First-principles data

1. AlIn₇P₈ (#42), Te incorporated on the P sublattice (site 4 of 4), Te doping level: 6.25%: mBEEF calculated widest gap near the Fermi level 1.273 eV, calculated gap between filled and empty levels 0.000 eV
2. CsO₄OsRb (#82): DFT-LDA (remark: doubtful) hole mass (harmonic mean over directions) 9.107 m_e
3. Lu₄O₇S (#8): hybrid DFT (HSE06) density 8.652 g/cm³, mean distance to the nearest neighbour 1.983 Å, lattice constant a 13.73 Å, lattice constant b 3.673 Å, lattice constant c 7.330 Å, β of the conventional cell 118.8 °
4. As₂B₅PSb₂ (#44), neutral O in an interstitial position, 50-atom simulation cell: N12 calculated widest gap near the Fermi level 0.528 eV, calculated gap between filled and empty levels 0.528 eV
5. oP10-B₄Cr: hybrid DFT (HSE06) formation energy -0.14 eV/atom
6. (101̄0)-oriented CrGeTa surface (#189), 17.4 Å thin film: DFT (r2SCAN) density of states within about 0.2 eV of the Fermi level 0.603 states/eV per atom, spin polarisation near the Fermi level 24.06 %, largest spin moment on one atom 3.235 μB
7. VWB2 (Amm2): vdW-DF-cx density of states within about 0.4 eV of the Fermi level 0.430 states/eV per atom
8. (001)-oriented Ge₄Pd₂Sr₃ surface (#12), 17.5 Å thin film: HISS density of states within about 0.2 eV of the Fermi level 0.265 states/eV per atom
9. Cs2K2HgSb2 (R-3m), (11-20) surface, 12.2 Å film: TM electron affinity 2.12 eV
10. Cd₂Hg₃S₆Zn (#156): hybrid DFT (HSE06) calculated widest gap near the Fermi level 1.160 eV, calculated gap between filled and empty levels 1.160 eV
11. Y2NiZn (Fm-3m): DFT-LDA (remark: doubtful: it includes the strain energy of another functional's geometry) formation energy -0.27 eV/atom
12. ilmenite-type O₃TiZn, Sb incorporated on the Zn sublattice, 1 out of 8: DFT (r2SCAN) lattice constant a 5.120 Å, lattice constant c 14.00 Å, mean distance from the doped site to its 6 nearest neighbours 2.221 Å, change in volume per atom 2.895 %